Compound	Space group	Case	measured	Theory	Theoretical band gap [eV]
TiAu3In2	P4/mmm	-	-	HSE06	0.00
dimolybdenum nitride (Mo2N)	R-3m, No. 166	-	Mo2N (phase not stated): band gap = 0 eV (a metal, no gap)	HSE06	0.00
MgCdO2	R-3m, No. 166	+2% biaxial strain in the (0001) plane	-	HSE06	2.75
LiRuF6	P312, No. 149	+2.4% biaxial strain in the (0001) plane, other dimensions held	-	HSE06	3.56
In2BiSbS6	Pmn21, No. 31	+1.5% biaxial strain in the (100) plane	-	GW (G₀W₀@HSE06)	2.65
SiGe	R-3m, No. 166	-	Si0.5Ge0.5 (alloy, amorphous): optical gap = 1.45 eV (film, hydrogenated a-Si,Ge:H, about 50 at.% Ge, glow discharge, Tauc plot)	HLE16	1.08
AlBAs2	P-4m2, No. 115	-0.5% biaxial strain in the (001) plane	-	mBJ+SOC	1.18
Sc2Ni2Si	Immm	-2.25% biaxial strain in the (001) plane, other dimensions held	-	HSE12s	0.00
ZrPtSn	F-43m	+3% uniaxial strain along [001]	-	LDA	0.90
Cd3ZnTe4	Amm2, No. 38	-	-	rev-vdW-DF2	0.52
Au5Sn2	P4/mmm, No. 123	-	-	OFR2	0.00
Sc2VMoGa2	P-4m2, No. 115	-	-	PBEsol+DMFT	0.00
Cu2Te2S	C2/m, No. 12	-3% biaxial strain in the (001) plane	-	SOGGA	0.00
Mg4InGaBi2N8	Pm, No. 6	-	-	r2SCAN	0.72
Sc2PdZn	Immm, No. 71	-	-	HISS	0.00
CaLa2Ga3	P4/mmm, No. 123	-	-	PBEsol	0.00
AlIn3P2AsSb	P1, No. 1	+2% uniaxial strain along [010]	-	r2SCAN	0.83
Ba4N2FBr	R-3m, No. 166	-	-	r2SCAN	1.25
BaSrSn2N4	I-4, No. 82	+0.5% uniaxial strain along [110]	-	TASK	2.40
GaB2P2Sb	P3m1, No. 156	-	-	HSE06	0.90
Ga2BAs3	I-4m2, No. 119	+3% biaxial strain in the (001) plane, other dimensions held	-	HSE12	1.41
Y2Cu3Zn	Cm, No. 8	-	-	HSE06	0.00
Li2AcInSe3S	Cm, No. 8	-	-	HSE06	2.91
Ga7NAs6	R3	on the lattice of Al7NAs6	-	evGW0@PBEsol	1.11